Task: estimate the r²SCAN result for ZrTi3V8 in P3m1.
Answer: cell length a 5.105 Å and c lattice constant 8.047 Å

Q: What does HSE06 give for the (001) surface plane of monoclinic ScSbO4 in #14 (10.5 Å slab)?
A: The mean NN distance is 1.951 Å, the slab thickness d between the centres of the outermost atoms is 9.455 Å and the closest atom–atom distance is 1.880 Å.

Q: What does r²SCAN give for the (100) surface plane of orthorhombic Ag3AuLa3 in #44 (7.4 Å slab)?
A: The work function φ is 3.02 eV.

Q: What does rev-vdW-DF2 give for W3SeS in Cmcm?
A: The density of states within about 0.4 eV of the Fermi energy is 0.736 states/eV per atom.